## SiMe4 adsorbed on Si(100)-(2×1), with one Cl on each dimer atom, molecular adsorbate, areal density 0.85 nm⁻²
rev-vdW-DF2//r²SCAN+rVV10 results
remark: not checked against measurements
adsorption energy (negative if bound): -0.27 eV

## clean Ru(0001), band of the antisymmetric Mo-F stretch of F bonded to Mo and Ru (one mode per cell) at the reacting site after the step MoF6 → MoF5* + F*, cell area 1.0 nm²
GGA-PBEsol results
remark: not checked against measurements; the product may have lower forms
I$_{IR}$ per cell (E ⊥ surface): 0.0 km/mol

## NaAu$_2$ (Fd-3m, No. 227), geometry optimized at the r²SCAN level
HSE06 + Boltzmann transport with a constant mean free path results
remark: the same calculation in r2SCAN missed its lab check
weak-field ordinary Hall coefficient at 295 K: -1.80 ×10⁻¹⁰ m³/C

## the second transition state in the aqueous cleavage of the Si-Br bond of Si(SiH3)3-Br (a cluster model of silicon after a halogen's etch) by water (helped by H3PO4), 3 further explicit waters, etchant at 1 mol/L, associative path; at this point: Si-Br breaks and 2 H transfers
ωB97M-V/SMD//B3LYP-D4 results
Wiberg index of the scissile Si–Br bond to the leaving group: 0.17
IAO partial charge of the central Si: 0.37 e
q$_{IAO}$(leaving Br): -0.69 e

## an isolated pair of neutral O and Pb atoms, lowest electronic state found, head-on collision, by centre-of-mass energy
scalar-relativistic ωB97M-V results
remark: not checked against measurements; lacks spin-orbit coupling, which matters here
apsis of the collision at 1 eV: 1.495 Å
apsis of the collision at 3 eV: 1.451 Å
apsis of the collision at 10 eV: 1.346 Å
apsis of the collision at 30 eV: 1.187 Å
apsis of the collision at 100 eV: 0.951 Å

## a parallel bilayer of MoSe2 on WSe2 in AbA CaC stacking, sites lettered from the bottom, anions in capitals, strained to a common lattice
HSE06 on r²SCAN+rVV10 geometries results
remark: not checked against measurements
calculated band gap: 1.7 eV

## surface reaction SiH$_2$Cl_ads → SiHCl_ads + H_ads on single-crystal Rh(211)
harmonic transition-state theory on optB88-vdW//rev-vdW-DF2 results
remark: the same calculation in rev-vdW-DF2 missed its lab check on barriers
300 °C reverse rate constant per site at unit coverages, log10(k/s⁻¹): 10.0

## (0001)-oriented α-phase Al$_2$O$_3$ (initially adsorbate-free) with 2 F substituted per O removed, at 7.3 O removed per nm², 1.37 nm² surface cell
r²SCAN+rVV10 results
remark: a rebuilt layer, which a real surface needn't reach
N$_{broken}$ (back bonds, per cell): 1

## ZB GaN containing 4.17% zinc and 4.17% titanium (cation basis), cell and ions relaxed to zero stress, single Ga$_{44}$Zn$_2$Ti$_2$N$_{48}$ SQS cell
GGA-PBEsol results
remark: not checked against measurements
total energy relative to the wurtzite structure: 19.2 meV per formula unit

## copper(I) oxide (Pn-3m, No. 224), bismuth substitutional on copper (BiCu)
HSE06 hybrid DFT results
d$_{min}$(Bi–O), q = -1: 2.34 Å
displacement of Bi from the lattice site in charge state -1: 0.45 Å

## *MoO(CH$_3$)F$_3$ + *H → *MoOF$_3$ + *CH$_4$ on Mo(110)
harmonic transition-state theory on optB88-vdW//rev-vdW-DF2 results
remark: the same calculation in rev-vdW-DF2 missed its lab check on barriers; only an estimate, as no saddle converged
log10(k$_f$/s⁻¹) at 200 °C, per site at unit coverages: 1.1
log10(k$_f$/s⁻¹) at 300 °C, per site at unit coverages: 3.5
log10(k$_f$/s⁻¹) at 400 °C, per site at unit coverages: 5.2
300 °C reverse rate constant per site at unit coverages, log10(k/s⁻¹): 0.5

## wurtzite GaN (P63mc), Ba on Ga's site, charge -1, no free-carrier scattering, averaged over directions
PBEsol (partly with r²SCAN force constants) + T-matrix and Boltzmann transport results
remark: the same calculation in r2SCAN missed its lab check on dopants that give free carriers; the defect's scattering is probably a little low; from a small supercell, whose images affect the defect strongly
concentration of defects at which the phonon thermal conductivity at room temperature falls by 10%: 1.9e+18 cm⁻³
concentration of defects at which the phonon thermal conductivity at room temperature falls by 50%: 4.1e+19 cm⁻³

## ruthenium monosilicide (Pm-3m, No. 221), (111) surface plane, outer planes as cut: Si/Ru/Si/Ru at depths of 0.0/0.8/1.7/2.5 Å
rev-vdW-DF2 results
remark: not checked against measurements
E$_{surf}$ (at mid-range chemical potentials): 2.1 J m⁻²
E$_{surf}$ (Si-poor limit): 2.2 J m⁻²
E$_{surf}$ (Si-rich limit): 1.9 J m⁻²

## *CH$_3$N(CH$_3$)CHC(CH$_2$)O + *O → *CH$_3$N(CH$_2$)CHC(CH$_2$)O + *OH on Cu(111)
harmonic transition-state theory on optB88-vdW//rev-vdW-DF2 results
remark: the same calculation in rev-vdW-DF2 missed its lab check on barriers
log10(k$_f$/s⁻¹) at 200 °C, per site at unit coverages: 8.7
log10(k$_f$/s⁻¹) at 300 °C, per site at unit coverages: 9.5
log10(k$_f$/s⁻¹) at 400 °C, per site at unit coverages: 10.1
300 °C reverse rate constant per site at unit coverages, log10(k/s⁻¹): 8.8

## a-InGaZnO$_4$ cooled at a rate of 3 × 10¹² K/s, Ga atom (neighbours O at 1.82, 1.83 and 1.89 Å; H at 1.63 Å; nearest metal Ga at 3.11 Å; 1.63 Å from the defect) at an O vacancy holding one H (charge +1; as H on metal; the missing O was bonded to 1 Ga and 3 Zn; nearest metals Ga at 1.8 Å, Zn at 1.9 Å, Zn at 2.9 Å, Zn at 3.1 Å and Ga at 3.3 Å)
HSE06 ΔSCF on r²SCAN geometries results
remark: not checked against measurements; a learned potential made the glass; includes a lasting rearrangement of the glass; without the cell's charged background, about 0.2 eV higher per unit of positive charge
XPS chemical shift ΔE$_b$ of the Ga 2p level relative to its mean in the defect-free film: -0.06 eV

## dissociation of adsorbed Cu(CH$_3$NC(CH$_3$)NCH$_2$) into adsorbed Cu and adsorbed CH$_3$NC(CH$_3$)NCH$_2$ on Al-terminated θ-CuAl$_2$(001)
r²SCAN+rVV10//rev-vdW-DF2 results
remark: this method puts whole depositions too far uphill; the surface itself rearranges
ΔE$_r$ (each adsorbed species calculated separately): -0.51 eV